First-principles data

PBEsol gives a (100)-oriented film of Co2ThAs2 (about 8 Å thick (on the ordered crystal's own axes), with Ru for the outermost Co) a density of states N(E) averaged over approximately E_F ± 0.2 eV of 0.640 states/eV per atom, a spin polarization ratio near the Fermi energy of 12.99 % and a largest local magnetic moment (spin contribution) of 0.283 μB. PW91 gives the (010) facet of Mo2W3 [Fmmm] (6.7 Å film) a density of states N(E) averaged over approximately E_F ± 0.2 eV of 0.999 states/eV per atom. optB86b-vdW gives the (100) facet of Cu2Sb-type AlMnGe [P4/nmm] (5.8 Å film) a density of states N(E) averaged over approximately E_F ± 0.2 eV of 0.764 states/eV per atom, a spin polarization ratio near the Fermi energy of -22.73 % and a largest local magnetic moment (spin contribution) of 2.347 μB. PBEsol predicts that the (11-20) facet of AlBSb2 [R3m] (6.0 Å film) has a density of states N(E) averaged over approximately E_F ± 0.2 eV of 0.287 states/eV per atom.